Calculated properties

We ran r²SCAN on orthorhombic K₂Pd₃Se₄ in Fddd, orthorhombic and found that its volume is 25.8 Å³ per atom.
We ran r2SCAN+rVV10 on defect chalcopyrite ZnGa2Te4 in I-4 and found that its volume is 30.1 Å³ per atom.
We ran r²SCAN on rhombohedral ErNb₂Fe₉ in R3̄m, rhombohedral and found that its volume is 13.9 Å³ per atom.
We ran r2SCAN+U+rVV10 on triclinic Ca₂Mo₃O₈ in P1̄, triclinic and found that its volume is 13.3 Å³ per atom.
We ran r2SCAN+rVV10 on trigonal TlAlS in P31m, trigonal and found that its volume is 23.4 Å³ per atom.
When orthorhombic KSn₃As₃ in Pnma, orthorhombic is calculated with r2SCAN+rVV10, the volume is 29.0 Å³ per atom.
We ran r²SCAN on rhombohedral YAgO₂ in R3̄m, rhombohedral and found that its volume is 16.5 Å³ per atom.
We ran r²SCAN on monoclinic Cs₃YTe₃ in C2/m, monoclinic and found that its volume is 54.2 Å³ per atom.
When NiAs-type BaO in P6₃/mmc, hexagonal is calculated with r2SCAN+rVV10, the volume is 20.2 Å³ per atom.
We ran HSE on monoclinic In₇TiV₈O₃₂ in C2/m, monoclinic and found that its volume is 13.5 Å³ per atom.
When cubic Zr₈BC₇ in Fm3̄m, cubic (no spin) is calculated with r²SCAN, the volume is 13.2 Å³ per atom.
We ran r²SCAN on rhombohedral NaBiS₂ in R3̄m, rhombohedral and found that its volume is 23.9 Å³ per atom.
We ran r²SCAN on monoclinic Na₄GaTiSi₂O₈(PO₄) in Cc, monoclinic and found that its volume is 11.5 Å³ per atom.
We ran r2SCANh on Cu8TlAl27As18Se18 in P-4m2 and found that its volume is 22.6 Å³ per atom.
When triclinic BiCuP₂S₆ in P1̄, triclinic is calculated with r2SCAN+rVV10, the volume is 21.6 Å³ per atom.
We ran r2SCAN+rVV10 on InTe2 in Cmcm and found that its volume is 30.8 Å³ per atom.